gaseous Au(CNMe), name: (methyl isocyanide)gold by binary-encounter-Bethe (BEB) theory on Hartree-Fock orbitals with an ωB97M-V threshold (remark: not checked against measurements; Hartree-Fock's electronic state may differ from DFT's) -> total electron ionization cross section at 50 eV 11.7 Å², total electron ionization cross section at 70 eV 12.3 Å², total electron ionization cross section at 100 eV 12.1 Å², total electron ionization cross section at 200 eV 9.79 Å², total electron ionization cross section at 500 eV 5.89 Å², total electron ionization cross section at 1000 eV 3.61 Å²
gaseous Mg(iPr-amd)2, name: bis(N,N'-diisopropylacetamidinato)magnesium by binary-encounter-Bethe (BEB) theory on Hartree-Fock orbitals with an ωB97M-V threshold (remark: not checked against measurements) -> total electron ionization cross section at 50 eV 47.5 Å², total electron ionization cross section at 70 eV 50.8 Å², total electron ionization cross section at 100 eV 49.7 Å², total electron ionization cross section at 200 eV 39.6 Å², total electron ionization cross section at 500 eV 23.2 Å², total electron ionization cross section at 1000 eV 14.1 Å²
gaseous MoCp(allyl), name: (allyl)(cyclopentadienyl)molybdenum by binary-encounter-Bethe (BEB) theory on Hartree-Fock orbitals with an ωB97M-V threshold (remark: not checked against measurements; Hartree-Fock's electronic state may differ from DFT's; a ground state's spin is unsure) -> total electron ionization cross section at 50 eV 23.0 Å², total electron ionization cross section at 70 eV 24.1 Å², total electron ionization cross section at 100 eV 23.3 Å², total electron ionization cross section at 200 eV 18.3 Å², total electron ionization cross section at 500 eV 10.7 Å², total electron ionization cross section at 1000 eV 6.47 Å²
gaseous Ga(MeCp)Me, name: methyl(methylcyclopentadienyl)gallium by binary-encounter-Bethe (BEB) theory on Hartree-Fock orbitals with an ωB97M-V threshold (remark: not checked against measurements) -> total electron ionization cross section at 50 eV 18.9 Å², total electron ionization cross section at 70 eV 19.8 Å², total electron ionization cross section at 100 eV 19.2 Å², total electron ionization cross section at 200 eV 15.2 Å², total electron ionization cross section at 500 eV 9.04 Å², total electron ionization cross section at 1000 eV 5.55 Å²
gaseous SrH2, name: strontium dihydride by binary-encounter-Bethe (BEB) theory on Hartree-Fock orbitals with an ωB97M-V threshold (remark: not checked against measurements) -> total electron ionization cross section at 50 eV 6.69 Å², total electron ionization cross section at 70 eV 6.07 Å², total electron ionization cross section at 100 eV 5.20 Å², total electron ionization cross section at 200 eV 3.47 Å², total electron ionization cross section at 500 eV 1.79 Å², total electron ionization cross section at 1000 eV 1.03 Å²
gaseous ZrMe2, name: dimethylzirconium by binary-encounter-Bethe (BEB) theory on Hartree-Fock orbitals with an ωB97M-V threshold (remark: not checked against measurements; Hartree-Fock's electronic state may differ from DFT's; a ground state's spin is unsure) -> total electron ionization cross section at 50 eV 12.0 Å², total electron ionization cross section at 70 eV 12.2 Å², total electron ionization cross section at 100 eV 11.5 Å², total electron ionization cross section at 200 eV 8.78 Å², total electron ionization cross section at 500 eV 5.02 Å², total electron ionization cross section at 1000 eV 3.01 Å²
gaseous AlMe(O2CH), name: (formato)(methyl)aluminium by binary-encounter-Bethe (BEB) theory on Hartree-Fock orbitals with an ωB97M-V threshold (remark: not checked against measurements) -> total electron ionization cross section at 50 eV 9.45 Å², total electron ionization cross section at 70 eV 10.1 Å², total electron ionization cross section at 100 eV 9.89 Å², total electron ionization cross section at 200 eV 7.99 Å², total electron ionization cross section at 500 eV 4.77 Å², total electron ionization cross section at 1000 eV 2.92 Å²
gaseous Co(acac)3, name: tris(acetylacetonato)cobalt by binary-encounter-Bethe (BEB) theory on Hartree-Fock orbitals with an ωB97M-V threshold (remark: not checked against measurements; Hartree-Fock's electronic state may differ from DFT's) -> total electron ionization cross section at 50 eV 40.1 Å², total electron ionization cross section at 70 eV 43.9 Å², total electron ionization cross section at 100 eV 44.0 Å², total electron ionization cross section at 200 eV 36.6 Å², total electron ionization cross section at 500 eV 22.3 Å², total electron ionization cross section at 1000 eV 13.8 Å²